* La4Rh2Cu3Au in Cm, +2% biaxial strain in the (001) plane, other dimensions held: PET-MAD-S 1.6 (machine-learned potential) E(ε) − E(0) 7.856 meV atom⁻¹, mean in-plane stress (negative in compression) 2.655 GPa
* La2PbTiO6 in R3: LAK threshold energy for strong absorption (10 per micrometer) 3.139 eV, R at 589 nm 17.08 %, n(589 nm) 2.409, extinction coefficient κ (λ = 589 nm) 0.000, n(193 nm) 2.224, extinction coefficient κ (λ = 193 nm) 1.352
* Am1 Cl1 O1, two-dimensional (2D) nanosheet: PBEsol+U electron affinity 4.47 eV
* BaSn2Te3 in P-3m1, P3m1 order with 17% unlike pairs: hybrid DFT (HSE06) formation enthalpy -0.82 eV atom⁻¹
* Bi1 C2 Pb3 Y8 in Amm2, orthorhombic, (001) plane strained biaxially by +1.6%: DFT (r2SCAN) maximum first-shell bond length around bismuth 3.474 Å, εzz (z normal to the (001) plane) -0.605 %
* MgMnRu4Ga2 in P4/mmm, at 7.5 GPa: DFT-PBEsol lattice parameter a 4.171 Å, length of lattice vector c 5.964 Å, ρ_calc 9.969 g/cm3, mean nearest-neighbour distance 2.548 Å, shortest center-to-vertex distance in the Mg coordination polyhedron 2.597 Å, maximum first-shell bond length around magnesium 2.597 Å
* As1 Bi1 Tl2 in I4̄2d, tetragonal, (110) plane strained biaxially by +1.2%: DFT (r2SCAN) electronic DOS in a window of about ±0.2 eV centered on the Fermi energy 0.138 states/eV per atom, E(ε) − E(0) 2.044 meV atom⁻¹, mean in-plane stress (negative in compression) 0.744 GPa
* Si1 Ta1 W1 in P6̄2m, hexagonal: DFT-PBEsol electronic DOS in a window of about ±0.2 eV centered on the Fermi energy 0.342 states/eV per atom
* Cd1 Mg1 Se6 Zn4 in P3m1, trigonal: PET-OMAD-S (machine-learned potential) incompressibility 56 GPa
* Cd2 Mg2 Se5 Sn1 in I4mm, tetragonal: r2SCAN+rVV10 electronic DOS in a window of about ±0.2 eV centered on the Fermi energy 0.090 states/eV per atom
* Hf2 S5 Se1 Ti1 in Cm, monoclinic: HSE06+D3 computed electronic band gap 1.22 eV
* RbTlSc2Se4 in P-6m2: DFT-PBEsol reciprocal of the direction-averaged inverse hole effective mass 0.468 m_0, G_VRH 26.93 GPa, Hill Young's modulus EH 67.66 GPa, elastic stiffness constant C11 78.29 GPa, elastic stiffness constant C12 28.02 GPa
* ZrV3 in P4/nmm: DFT (LDA) electronic DOS in a window of about ±0.2 eV centered on the Fermi energy 1.405 states/eV per atom
* C10F8 in P21/c: rVV10 lattice parameter a 9.186 Å, b-axis lattice constant 6.053 Å, length of lattice vector c 8.704 Å, ρ_calc 2.095 g/cm3, mean nearest-neighbour distance 1.358 Å, lattice angle β of the conventional cell 117.0 deg
* Ba1 Mg2 O7 Si2 in C2/c, monoclinic, uniaxial strain ∥ [100]: +2%: DFT-PBEsol (remark: without LO-TO splitting) highest optical phonon frequency at Γ 1012 1/cm
* TaTiRu10 in Pmmm: r2SCAN-L (remark: doubtful: it includes the strain energy of another functional's geometry) formation enthalpy -0.09 eV atom⁻¹